First-principles data

## clean Mo(110), surface Mo atom (bonded to 10 Mo, and to Br of the adsorbate; level with the adsorbate-free surface's top heavy atom; one of 3 alike) beside reacted HBr (split into Br (on Mo) and H (on Mo)), 0.89 nm⁻² coverage
r2SCAN on r2SCAN+rVV10 geometries results
remark: other products may be lower
Bader charge on Mo in the ground state: 0.08 e
Bader charge of Mo with the core hole (hole charge included): -0.34 e